RuO4* dissociation to RuO3* + O* on NH/Ru(0001) with 7.9 NH species/nm², surface cell area 1.02 nm² by harmonic transition-state theory on r²SCAN+rVV10//rev-vdW-DF2 (remark: the same calculation in rev-vdW-DF2 missed its lab check on clean surfaces' barriers; the layer rearranges into a higher form than its reference, and a lower one may exist; may be too fast, as any rise to the separated fragments isn't counted) -> log10 of the reaction probability per collision from the gas (300 °C, if the layer doesn't block it) 0.0
HCl(ads) → Cl(ads) + H(ads) on Mo(110) with 8.0 Cl atoms per nm² preadsorbed, surface cell area 1.12 nm² by harmonic transition-state theory on RPBE//rev-vdW-DF2 (remark: the layer rearranges into a higher form than its reference, and a lower one may exist; any barrier to entering the layer is left out; the saddle is mainly another motion than the bond's breaking) -> log10 of the reaction probability per collision from the gas (300 °C, if the layer doesn't block it) -10.0